{"compound": "CsRbTlF3 (cesium rubidium thallium fluoride)", "space_group": "#11", "method": "r2SCAN shifted to the HSE06 gap", "refractive index at long wavelengths": 1.67, "electronic permittivity": 2.78, "refractive index at 589 nm": 1.70, "birefringence at long wavelengths": 0.046, "birefringence at 589 nm": 0.059, "Abbe number": 25}
{"compound": "Na8CmO6", "space_group": "#2", "method": "r2SCAN shifted to the HSE06 gap", "refractive index at long wavelengths": 1.87, "electronic permittivity": 3.49, "refractive index at 589 nm": 1.46, "birefringence at long wavelengths": 0.177, "birefringence at 589 nm": 0.372, "onset of direct absorption at 1 per μm [eV]": 1.60}